Calculated properties

Calculations on the reaction O-Ni(acac)* + H2S → O-Ni(SH)* + Hacac (co-reactant's ligand exchange; following O-H* + Ni(acac)2 → O-Ni(acac)* + Hacac; the grafted Ni is bonded to one O and one OH of the surface) on α-cristobalite SiO₂(101) terminated by 4.9 non-geminal single silanol groups per nm² (periodic surface cell, 1.63 nm²) with RPBE//r2SCAN+rVV10 (remark: r2SCAN+rVV10 missed its lab check on barriers) yield an activation barrier (from the adsorbed state) of 0.18 eV, a transition-state energy (relative to the separated reactants) of 0.27 eV, a reverse barrier (from the adsorbed products) of 0.15 eV and an overall barrier (largest rise from any state to a later one, desorption included) of 0.27 eV.